Calculated properties

At the HSEsol level, K2Na7Sb3 (P-3m1, #164) shows an E_form of -0.5 eV atom⁻¹.
According to r2SCAN+rVV10, CaCl2F8 (P4/mcc, #124) has a cell volume per atom of 15 A^3/atom.
At the r2SCAN level, Ca5Ru2N6 (C2/c, #15) shows an E_form of -0.7 eV atom⁻¹.
At the r2SCAN level, AgInGe2As4 (I-4, #82) shows a cell volume per atom of 25 A^3/atom.
At the r2SCAN level, Sn5Si (P-1, #2) shows a cell volume per atom of 33 A^3/atom.
According to PBEsol, Tc3MnRu3B3 (P63mc) has an E_form of -0.3 eV atom⁻¹.
According to r2SCAN, V2Mn3Ge (Cmmm, #65) has a K_0 of 106 GPa.
According to r2SCAN, Ba2Sr3(BO3)3Cl (C222_1, #20) has an E_form of -3.1 eV atom⁻¹.
At the r2SCAN level, Sr2CoSe4 (P21/c) shows a net magnetization of 0.0 Bohr magnetons per atom.
According to r2SCAN, Na2SiH6 (P-3m1, #164) has an average energy required to remove all H2 of 0.36 eV per molecule and a relative mass loss Δm/m_0 on full H2 removal of 7.55 %.
At the r2SCAN+rVV10 level, the (100) surface of NaSb (P21/c) shows a valence band maximum below the vacuum level of 3.6 eV.
At the r2SCAN level, In2MoO6 (P4_2/mnm, #136) shows a cell volume per atom of 12 A^3/atom.
At the r2SCAN+rVV10 level, GaGe2Bi (I-42d, #122) shows an E_form of 0.1 eV atom⁻¹.
According to r2SCAN, LaTaCuSi (C2/m) has a cell volume per atom of 20 A^3/atom.
According to r2SCAN, the (111) surface of NaSrAs (P4/nmm) has a surface formation energy of 0.6 J/m2.
At the r2SCAN level, CaCO3 (Pnma, #62) shows a ρ_calc of 3.22 g/cm^3, an energy relative to competing phases of 282 meV atom⁻¹ and a cohesive energy of the solid of 5.80 eV atom⁻¹. Measurements on it find a density of 2.93 g/cm³ (aragonite, specific gravity). Measurements on CaCO3 (R-3c) find a cohesive energy of 2849.3 kJ/mol, or 5.9062 eV per atom (298 K, standard enthalpy of atomisation).